DFT results

| formula | case | functional | remark | ε(+2/0) − E_VBM, 4H-SiC [eV] |
|---|---|---|---|---|
| C_i near SiO2/4H-SiC on the polar (0001) and (0001̄) faces (model 3) | d = 0.6 Å into a-SiO2 from interface 2, 4H-SiC C face (000-1) against SiO2, charge +2 bonded to 1 C + 1 O, charge -2 bonded to 1 C + 1 H + 1 O + 1 Si | TASK | one site in one model; includes a wider rearrangement of the stack; the same calculation in HSE06 missed its lab check | 0.54 |